* Pb3Sn3S4Se2 (P3m1), +1% uniaxial strain along [0001]: DFT (r2SCAN) strain-induced change in total energy 0.384 meV atom⁻¹, uniaxial stress (tension positive) 0.420 GPa
* BeRb2Cs2AsP (#160), +0.75% biaxial strain in the (0001) plane: DFT (r2SCAN) strain-induced change in total energy 0.451 meV atom⁻¹, average of the two in-plane principal stresses (tension taken as positive) 0.239 GPa
* SrO2 (#71), +2% uniaxial strain along [100], other dimensions held: DFT (LDA) strain-induced change in total energy 2.805 meV atom⁻¹, uniaxial stress (tension positive) 3.040 GPa
* gamma′-GaSe, -3% biaxial strain in the (0001) plane: rev-vdW-DF2 strain-induced change in total energy 16.93 meV atom⁻¹, average of the two in-plane principal stresses (tension taken as positive) -3.572 GPa